First-principles data

## Al on Ga's site near the interface of amorphous SiO2 on amorphous InGaZnO4 (model 2), 2.3 Å into the amorphous InGaZnO4 from interface 1
TASK results
remark: one site in one model; shallow levels aren't counted
stable charge state across the a-InGaZnO4 band gap: 0.00 e

## O vacancy with added H and F near the a-Al2O3/a-InGaZnO4 interface, z = 1.2 Å into amorphous Al2O3, with z = 0 at interface 1
HSE06 results
remark: one site in one model; shallow levels aren't counted; includes a wider rearrangement of the stack
stable charge state across the a-InGaZnO4 band gap: 2 e